{"compound": "O2 interstitial in melt-quenched amorphous InGaZnO4 (quench rate: 3 K/ps)", "system": "mean over sites beside voids, Fermi level at the conduction band minimum, against O2 gas", "method": "HSE06 (relaxed in HSE06)", "remark": "a learned potential made the glass; not checked against measurements, and a related check on crystals missed; without dispersion", "formation energy (charge 0) [eV]": 1.13, "formation energy (charge -1) [eV]": 0.45, "formation energy (charge -2) [eV]": -0.02}
{"compound": "Me-amd adsorbed on Al/Ni-terminated NiAl(110) precovered with 4.3 CN per nm²", "system": "0.94 nm² cell, Me-amd: N,N'-dimethylacetamidinate", "method": "optB88-vdW//rev-vdW-DF2", "remark": "the same calculation in rev-vdW-DF2 missed its lab check on clean surfaces; the layer rearranges into a higher form than its reference, and a lower one may exist; the search may have missed a lower arrangement of the layer", "formation energy (against CH4(g), NH3(g) and H2(g)) [eV]": 2.70, "change in adsorption energy from the clean surface (positive if weaker) [eV]": -0.28}